According to DFT (LDA), orthorhombic Pb₅Se₄Te (space group Immm) has a calculated bandgap of 0.22 eV.

According to HSEsol, the (10-11) surface of Li6UO6 (space group R-3m) (10.3 Å film) has a calculated bandgap of 4.15 eV.

At the HISS level, In2Te5 (space group C2/m) shows a calculated bandgap of 1.31 eV.

At the hybrid DFT (HSE06) level, orthorhombic Mg₃ZnSeS₂Te (space group Pmm2) shows a calculated bandgap of 2.27 eV.

According to DFT-PBEsol, a (010) film of NiYb (about 10 Å thick, with Cu for the outermost Ni) has a calculated bandgap of 0.00 eV.

At the hybrid DFT (HSE06) level, orthorhombic V₂Rh₃ (space group Immm) shows a calculated bandgap of 0.00 eV.

At the DFT (r2SCAN) level, the (110) surface of Hf2NbGa (space group P4/mmm) (4.9 Å film) shows a calculated bandgap of 0.00 eV.

According to hybrid DFT (HSE06), a tetragonal BaPdInSn₂(100) slab (space group I4mm) (slab thickness = 9.7 Å) has a calculated bandgap of 0.00 eV.